amorphous SiO2 with 4.1 OH/nm², tricarbonyl(1,3-cyclohexadiene)ruthenium adsorbed on a full inhibitor layer of bis(dimethylamino)dimethylsilane (bound by SiMe2(NMe2)2 + H* → SiC4H12N* + C2H7N; 2.1 per nm²), less one molecule per cell,, simulation cell cross-section 1.45 nm² | transition-state theory on rev-vdW-DF2//r2SCAN+rVV10 (remark: not checked against measurements; one patch of a glass that a learned potential made; the reference layer relaxed to a lower form; the slab has a lower form; with estimated vibrations) | log10 of the rate coefficient for molecular desorption in s⁻¹ at 150 °C: 11.8